First-principles data

formula, space group, theory, CBM energy minus n-type Fermi-level pinning energy [eV], p-type dopability limit above the valence band edge [eV]
Ca5ZnO6, C2/m, "the study of doping limits (r²SCAN, against HSE06's band edges)", 1.53, 0.74